{"formula": "rhombohedral Ca2BiBr", "sg": "R-3m", "case": "+2% strain along [0001], no Poisson relaxation", "xc": "PBEsol", "remark": "without LO-TO splitting", "ω_max(Γ) [cm^-1]": 194}
{"formula": "orthorhombic CdSn3O4", "sg": "Amm2", "xc": "r2SCAN+rVV10", "remark": "without LO-TO splitting", "ω_max(Γ) [cm^-1]": 537}
{"formula": "tetragonal Pd5Cu", "sg": "P4/mmm", "xc": "r2SCAN", "remark": "without LO-TO splitting", "ω_max(Γ) [cm^-1]": 230}
{"formula": "triclinic CdZnSi2SbP3", "sg": "P1", "case": "under 4 GPa", "xc": "MACE-MPA-0 (machine-learned potential)", "remark": "without LO-TO splitting", "ω_max(Γ) [cm^-1]": 454}
{"formula": "orthorhombic Mn2Fe3", "sg": "Fmmm", "case": "under 12 GPa", "xc": "PET-OMat-S (machine-learned potential)", "remark": "without LO-TO splitting", "ω_max(Γ) [cm^-1]": 362}
{"formula": "MoAs2", "sg": "C2/m", "case": "+4.5% uniaxial strain along [001], other dimensions held", "xc": "PBEsol", "remark": "without LO-TO splitting", "ω_max(Γ) [cm^-1]": 291}
{"formula": "trigonal InAlN2", "sg": "P3m1", "case": "under 6 GPa", "xc": "r2SCAN", "remark": "without LO-TO splitting", "ω_max(Γ) [cm^-1]": 761}
{"formula": "monoclinic ZrTiBr8", "sg": "P2", "case": "in the unit cell of HfZrBr8", "xc": "MACE-MPA-0+D3(BJ) (machine-learned potential)", "remark": "without LO-TO splitting", "ω_max(Γ) [cm^-1]": 327}
{"formula": "In2Al3As2Sb3", "sg": "R3m", "case": "-1.5% biaxial strain in the (0001) plane", "xc": "SevenNet-0 (machine-learned potential)", "remark": "without LO-TO splitting", "ω_max(Γ) [cm^-1]": 303}
{"formula": "cubic IrPdCuGa", "sg": "F-43m", "case": "-1% biaxial strain parallel to (001)", "xc": "rev-vdW-DF2", "remark": "without LO-TO splitting", "ω_max(Γ) [cm^-1]": 212}
{"formula": "tetragonal AuCu2AsTe4", "sg": "I-42m", "xc": "PET-OMat-S (machine-learned potential)", "remark": "without LO-TO splitting", "ω_max(Γ) [cm^-1]": 178}
{"formula": "Ti2AlN MAX phase", "case": "uniaxially strained by -2% along [1-100]", "xc": "r2SCAN", "remark": "without LO-TO splitting", "ω_max(Γ) [cm^-1]": 625}
{"formula": "Ti2SiAsTe2", "sg": "P-4m2", "xc": "rVV10", "remark": "without LO-TO splitting", "ω_max(Γ) [cm^-1]": 330}
{"formula": "wurtzite magnesium telluride", "case": "uniaxially strained by -3% along [11-20]", "xc": "BLYP", "remark": "without LO-TO splitting", "ω_max(Γ) [cm^-1]": 251}
{"formula": "NiZnSi", "sg": "Imma", "xc": "PET-OMat-S (machine-learned potential)", "remark": "without LO-TO splitting", "ω_max(Γ) [cm^-1]": 348}
{"formula": "CsRbGeBr4", "sg": "I4mm", "xc": "PBEsol", "remark": "without LO-TO splitting", "ω_max(Γ) [cm^-1]": 130}
{"formula": "rhombohedral Na2SrPbCl6", "sg": "R3", "case": "+3.38% shear, axes [11-20] and [1-100]", "xc": "r2SCAN", "remark": "without LO-TO splitting", "ω_max(Γ) [cm^-1]": 221}
{"formula": "MgAl", "sg": "Pm-3m", "xc": "AM05", "remark": "without LO-TO splitting", "ω_max(Γ) [cm^-1]": 276}
{"formula": "orthorhombic RhGaS", "sg": "Pmn2_1", "case": "uniaxially strained by -1% along [010]", "xc": "PBEsol", "remark": "without LO-TO splitting", "ω_max(Γ) [cm^-1]": 412}
{"formula": "Ca2ZrSnN4", "sg": "P2/m", "case": "at 6 GPa", "xc": "MACE-MPA-0 (machine-learned potential)", "remark": "without LO-TO splitting", "ω_max(Γ) [cm^-1]": 589}
{"formula": "rhombohedral In5NP2As2", "sg": "R3m", "case": "under 4 GPa", "xc": "GAM", "remark": "without LO-TO splitting", "ω_max(Γ) [cm^-1]": 488}
{"formula": "Nb2N", "sg": "R-3m", "xc": "PBEsol", "remark": "without LO-TO splitting", "ω_max(Γ) [cm^-1]": 548}
{"formula": "orthorhombic Ba4P2O", "sg": "Cmce", "case": "-1% biaxial strain parallel to (001)", "xc": "PBEsol", "remark": "without LO-TO splitting", "ω_max(Γ) [cm^-1]": 386}
{"formula": "rhombohedral cadmium selenide (CdSe)", "sg": "R3m", "case": "uniaxially strained by -3% along [1-100]", "xc": "r2SCAN", "remark": "without LO-TO splitting", "ω_max(Γ) [cm^-1]": 200}